Calculations on V7W (R-3m) with r2SCAN yield a width of the photon-energy interval showing hyperbolic behaviour of 0.00 eV, a chroma C* of 2, a L* value of 78, a CIE a* of -1, a yellowness (b*) of 1 and a lowest principal plasma energy of 4.08 eV.